Calculated properties

At the optB88-vdW//rev-vdW-DF2 level, HCHO adsorbed on Si-terminated TaSi2(10-12) (remark: the same calculation in rev-vdW-DF2 missed its lab check; the surface itself rearranges) shows an adsorption energy (negative if bound) of -2.04 eV and a formation energy (against CH4(g), H2O(g) and H2(g)) of 0.22 eV. According to PBEsol (partly with r2SCAN force constants) + T-matrix and Boltzmann transport, Zr_Zn in wurtzite ZnO [P6_3mc] (defects of charge +2, no scattering by free electrons or holes, mean over crystal directions) (remark: the same calculation in r2SCAN missed its lab check on dopants that give free carriers; the defect's scattering is probably a little low; the change in the bonds probably reaches beyond the atoms calculated) has a lattice thermal conductivity at 300 K (1e17 defects/cm³) of 46.3 W/(m K), a lattice thermal conductivity at 300 K (1e18 defects/cm³) of 45.7 W/(m K), a lattice thermal conductivity at 300 K (1e19 defects/cm³) of 42.0 W/(m K), a lattice thermal conductivity at 300 K (1e20 defects/cm³) of 29.5 W/(m K) and a lattice thermal conductivity at 300 K (1e21 defects/cm³) of 12.6 W/(m K).